With r2SCAN, we obtain for a Zn atom (bonded to 4 O; 3.82 Å from the defect) at interstitial H (charge +1; as a hydroxyl; nearest metals Zn at 2.3 Å, Zn at 2.4 Å, Ga at 2.5 Å, Zn at 2.5 Å and Zn at 2.5 Å) in a-GaZnO (Ga:Zn = 1:2) (remark: not checked against measurements; a learned potential made the glass; without the cell's charged background, about 0.2 eV higher per unit of positive charge; with the core hole its sign may differ) an initial-state Zn 1s core-level binding energy shift relative to the Zn average in the defect-free film of 0.34 eV and an initial-state zinc 1s core-electron binding energy minus that of the same atom without the defect of 0.06 eV. With PBEsol on HSE06 geometries, we obtain for La on Hf's site next to interstitial Li in monoclinic HfO2 in P21/c (charge +1, spin 1/2, about C1 symmetry, nucleus: O with 1 Li at 2.02 Å, 2 Hf at 2.03 to 2.11 Å, 1 O at 2.13 Å and 1 La at 2.45 Å, 2.13 Å from the atom with the most spin) a ¹⁷O A_iso of -37.4 MHz, an A_dip(¹⁷O) (A∥ = A_iso + 2A_dip) of -55.6 MHz, a ¹⁷O quadrupole coupling constant of -4.81 MHz and a Voronoi spin population of the atom of 0.346 electrons.